DFT results

Within r2SCAN on r2SCAN+rVV10 geometries, a surface O atom (bonded to Si, and to Hf of the adsorbate; 0.8 Å below the adsorbate-free surface's top heavy atom) beside reacted HfCl4 (split into Cl3Hf (on O) and Cl (on Si)) on dehydrated amorphous SiO2 with strained, exposed Si sites and 1.4 free OH/nm² (areal coverage of 0.69 per square nanometer) (remark: one small patch, and a learned potential made the glass; the surface is metastable, as it has a lower form; other products may be lower) is found to have a Bader atomic charge q(O) in the electronic ground state of -1.40 e and a Bader charge on core-ionised O, counting the hole's positive charge of -0.81 e.
A P dopant on an Al site in α-aluminum oxide (R-3c) (charge 0, atom: O with 3 Al at 1.78 to 1.92 Å, 2.4 Å from the defect) was studied in DFT (r2SCAN), where its ground-state q_Bader(O) equals -1.61 e and its O Bader charge variation ΔQ with respect to the perfect lattice equals 0.06 e.
Within r2SCAN on r2SCAN+rVV10 geometries, an O atom (bonded to H and C, and to Hf of the surface; donating an H bond to O) of intact adsorbed iPrOH on hydroxyl-covered monoclinic HfO2(-111) with OH densities of 2.3 nm⁻² (terminal) and 2.3 nm⁻² (bridging) (areal coverage of 0.76 per square nanometer) is found to have a Bader atomic charge q(O) in the electronic ground state of -1.26 e, a Bader charge on core-ionised O, counting the hole's positive charge of -0.77 e and a gain in QTAIM electron population of the adsorbate due to the core hole (exaggerates the charge transfer) of 0.18.